Computed values

Calculations on RhSi on top of SiGe(110) with r2SCAN with HSE06 band edges yield an electron barrier of 0.81 eV and a hole barrier of 0.22 eV. Calculations on a film of tetragonal NbAs(101) on orthorhombic Zn2SnO4(010) [spinel (110)] with r2SCAN+rVV10 with HSE06 band edges (remark: this method failed a lab check: a barrier's change between two metals on one substrate) yield an electron barrier of 0.10 eV and a hole barrier of 2.72 eV. With r2SCAN with HSE06 band edges, we obtain for FeSn on top of ZnSe(001) (remark: this method failed its lab check) an electron barrier of 1.05 eV and a hole barrier of 1.24 eV. With r²SCAN, we obtain for O in an interstitial site at the interface between PtSi(001) and the Si(001) substrate (incorporated dose: 0.84x10^14 at/cm2) (remark: another sort of site lies lower; the Fermi level reaches a band edge; an idealized interface; this method failed its lab check) an electron barrier of 0.77 eV and a hole barrier of 0.01 eV. Calculations on AuZn on 6H-SiC(000-1) with r2SCAN with HSE06 band edges (remark: this method failed its lab check) yield an electron barrier of 2.42 eV and a hole barrier of 0.49 eV. With r2SCAN+rVV10 with HSE06 band edges, we obtain for a film of cubic Nb3Pt(100) on orthorhombic Y3TaO7(010) (remark: this method failed a lab check: a barrier's change between two metals on one substrate) an electron barrier of 1.21 eV and a hole barrier of 3.85 eV. Calculations on ML MoSi2N4 supported on Os(10-10) with r2SCAN+rVV10 with HSE06 band edges (remark: this method failed a lab check: a barrier's change between two contacts, against spectra) yield an electron barrier of 0.515 eV and a hole barrier of 1.862 eV. With r2SCAN with HSE06 band edges, we obtain for GdB2 on top of Si(001) (remark: this method failed its lab check; 4f levels left out) an electron barrier of 0.33 eV and a hole barrier of 0.79 eV. With r2SCAN+rVV10 with HSE06 band edges, we obtain for a film of β′-TaRu(101) on γ-Bi2MoO6(110) (remark: this method failed a lab check: a barrier's change between two metals on one substrate) an electron barrier of 0.10 eV and a hole barrier of 2.94 eV. With r2SCAN with HSE06 band edges, we obtain for ScCo on top of AlGaN2(0001) (remark: this method failed its lab check) an electron barrier of 0.47 eV and a hole barrier of 3.72 eV. Calculations on a film of TiSi2(111) [Fddd] on trirutile ZnSb2O6(100) with r2SCAN+rVV10 with HSE06 band edges (remark: this method failed a lab check: a barrier's change between two metals on one substrate) yield an electron barrier of -0.52 eV and a hole barrier of 3.34 eV. Calculations on a film of cubic LaCd(111) on trigonal HfS2(0001) with r2SCAN+rVV10 with HSE06 band edges (remark: this method failed a lab check: a barrier's change between two metals on one substrate) yield an electron barrier of 0.26 eV and a hole barrier of 1.59 eV. With r2SCAN+rVV10 with HSE06 band edges, we obtain for P63/mmc Ti3AlC2(0001) on P21/m ZrSe3(001) (remark: this method failed a lab check: a barrier's change between two metals on one substrate) an electron barrier of -0.01 eV and a hole barrier of 0.96 eV. Calculations on a film of orthorhombic Mo2C(010) on olivine-type Ca2GeO4(100) with r2SCAN+rVV10 with HSE06 band edges (remark: this method failed a lab check: a barrier's change between two metals on one substrate) yield an electron barrier of 1.11 eV and a hole barrier of 4.34 eV. With r2SCAN+rVV10 with HSE06 band edges, we obtain for a Tl(0001)/KBr(110) stack an electron barrier of 2.17 eV. Calculations on GaN covered by a-Ti0.9Ta0.1O1.76N0.2 with r2SCAN with hybrid band edges (remark: a learned potential made the glass; this method failed a lab check: barrier for electrons) yield an electron barrier of 0.443 eV.